At the PBEsol level, a sheet of CrPS4 shows an ionization energy of 5.65 eV.